Task: estimate the PBEsol result for Hf2N (dihafnium nitride) (P42/mnm) (-2.4% biaxial strain in the (110) plane).
Answer: volume 15 Å³/atom

Q: What does r2SCAN give for HfZrTi2O8 (Cm) (-3% uniaxial strain along [010], other dimensions held)?
A: The calculated min. direct gap is 3.931 eV.

Task: estimate the MACE-MPA-0 (machine-learned potential) result for ordered InAs0.5Sb0.5 (R3m) (-1% uniaxial strain along [1-100]).
Answer: volume 33 Å³/atom

Q: What does SevenNet-l3i5 (machine-learned potential) give for Ni8CoMn3 (P4/mmm) (+1.12% shear strain between [001] and [100])?
A: The energy difference ΔE with respect to the unstrained lattice is 0.480 meV/atom and the stress in shear is 1.223 GPa.